Computed values

compound, symmetry, method, G [GPa], Young's modulus [GPa]
AlSiS3, P-31m, r²SCAN+rVV10, 23, 58